Computed values

PBEsol on HSE06 geometries run on cubic Y2O3 (Ia-3, cubic), Cl replacing O, charge -1, spin 1, about C1 symmetry, nucleus: Y with 6 O at 2.23 to 2.36 Å, 5.45 Å from the atom with the most spin (remark: hardly checked against measurements for such a metal; the orbital term is left out, and may be large; the isotropic part lacks core polarization) finished: isotropic part of the ⁸⁹Y hyperfine tensor = -10.4 MHz, Y-89 axial HFCC b (A∥ = a_iso + 2b) = -1.26 MHz